GGA-PBE predicts that Ti5Rh3 in Im-3m, no. 229 has a density of 7.49 g/cc, a formation energy with respect to competing phases of 42 meV/atom, a cohesive energy (E_coh) of 6.06 eV per atom and a density of states at the Fermi level of 1.20 per eV per atom.

r²SCAN predicts that α-ThSi2-type LaSi2 in I41/amd has a density of 4.94 g/cc, a formation energy with respect to competing phases of -25 meV/atom and a density of states at the Fermi level of 0.42 per eV per atom. When it is measured, the density is 5.17 g/cm³ (ThSi2 type).

r²SCAN+U gives NiMoO4 in I4_1md, no. 109 a density of 5.62 g/cc.

r²SCAN predicts that Cs3TaTe4 in P-42_1c, no. 114 has a density of 4.56 g/cc and a formation energy with respect to competing phases of -90 meV/atom.

r²SCAN predicts that Mn2TaVO6 in R3, no. 146 has a density of 6.60 g/cc and a cohesive energy (E_coh) of 6.14 eV per atom.

r²SCAN+rVV10 gives Cs2ThCl6 in P-3m1, no. 164 a density of 4.01 g/cc, a formation energy with respect to competing phases of -80 meV/atom and a cohesive energy (E_coh) of 4.31 eV per atom.

r²SCAN gives Sr2Pt2Hg in Immm, no. 71 a density of 10.23 g/cc, a formation energy with respect to competing phases of 5 meV/atom, a cohesive energy (E_coh) of 3.90 eV per atom and a density of states at the Fermi level of 0.45 per eV per atom.

r²SCAN predicts that CaZn2F6 in P6_3/mcm, no. 193 has a density of 4.01 g/cc, a formation energy with respect to competing phases of 32 meV/atom and a cohesive energy (E_coh) of 4.25 eV per atom.

r²SCAN gives FeCo4Al3 in Im-3m, no. 229 a density of 6.85 g/cc, a formation energy with respect to competing phases of 36 meV/atom, a cohesive energy (E_coh) of 4.72 eV per atom and a density of states at the Fermi level of 0.37 per eV per atom.

GGA-PBE gives NaLi2As in P6_3/mmc, no. 194 a density of 2.36 g/cc, a formation energy with respect to competing phases of 87 meV/atom and a cohesive energy (E_coh) of 2.35 eV per atom.

r²SCAN predicts that Li2Y3CuGe3 in P-6m2, no. 187 has a density of 5.27 g/cc, a formation energy with respect to competing phases of 74 meV/atom, a cohesive energy (E_coh) of 4.18 eV per atom and a density of states at the Fermi level of 0.19 per eV per atom.

r²SCAN gives FrFeSn2O6 in P-1, no. 2 a density of 5.44 g/cc and a formation energy with respect to competing phases of 67 meV/atom.

r²SCAN+U gives CsNiCl3 in P6_3/mmc, no. 194 a density of 3.65 g/cc and a formation energy with respect to competing phases of -57 meV/atom.

r²SCAN gives YNi2Zn2 in I4/mmm, no. 139 a density of 7.11 g/cc, a cohesive energy (E_coh) of 3.57 eV per atom and a density of states at the Fermi level of 0.47 per eV per atom.

r²SCAN gives LiNi2NbO6 in R3, no. 146 a density of 5.32 g/cc, a formation energy with respect to competing phases of 95 meV/atom and a cohesive energy (E_coh) of 5.28 eV per atom.

r²SCAN+rVV10 predicts that NH4VHCl2 in P2_1/m, no. 11 has a density of 2.20 g/cc and a cohesive energy (E_coh) of 3.43 eV per atom.